| formula | theory | remark | reaction energy relative to isolated adsorbed species, without coadsorbate interactions [eV] |
|---|---|---|---|
| the reaction RhF6* + AlCl3* → RhF5* + AlCl3F* on Al/Rh-terminated RhAl(110) | rev-vdW-DF2 | this method puts whole depositions too far uphill | -3.80 |